Calculated properties

Q: What does HSE06 on r2SCAN geometries give for an O atom (bonded to 1 In and 2 Ga; 3.07 Å from the defect) (the higher in coupling of 2 such) at an O vacancy (charge 0; the missing O was bonded to 1 Ga and 2 Zn; nearest metals Ga at 1.4 Å, Zn at 1.8 Å, Ga at 2.9 Å, Zn at 3.1 Å and Ga at 3.8 Å) in amorphous InGaZnO4 with a low mass density of 5.53 g cm⁻³ (remark: such values missed their lab check; a learned potential made the glass)?
A: The C_Q (e²qQ/h) of ¹⁷O is 6.01 MHz.